compound, symmetry, method, remark, theoretical E_g [eV]
DyInS₂, "R-3m, no. 166", HSE, 4f levels left out, 1.51
Ca₄Cd₂As₂Se₃, "P-3m1, no. 164", HSE, -, 1.89
Cs₃BiO₃, "P2₁3, no. 198", HSE, -, 4.21
MgZnAl₂GeTe₃, "Pc, no. 7", HSE, -, 1.53
Bi2Sb, R-3m, rev-vdW-DF2, -, 0.00
Nb₄CH₃S₈, "R3m, no. 160", vdW-DF3-opt2, -, 0.00
K2SbH, P31, HSE, -, 2.00
WBS₄, "P1, no. 1", HSE06+D3, -, 2.50
RaBiO2(BO3), P-62c, DD-RSH-CAM with spin-orbit coupling, -, 4.86
WSi2N4, P63/mmc, HSE, -, 2.59
AgAl₅Te₂Se₆, "C2, no. 5", HSE, -, 2.09
LiInGeSe₄, "I-4, no. 82", HSE, -, 2.87